## rocksalt strontium monosulfide, +3% strain applied along the [001] axis
r²SCAN results
hole effective mass mh* harmonically averaged over directions: 0.573 m_e
strain energy: 7.747 meV atom⁻¹
σ (uniaxial, tension positive): 2.830 GPa

## CuAu-I-type PtMn, at 10 GPa, relaxed from the Cmmm structure
GGA-PBEsol results
magnetic moment per atom: 1.98 μB per atom